Task: estimate the DFT (PBE) result for BiFeTe3 (Pm-3m).
Answer: computed bandgap 0.00 eV

Q: What does rev-vdW-DF2 give for tetragonal Al2Rh (P4/mmm, #123)?
A: The computed bandgap is 0.00 eV.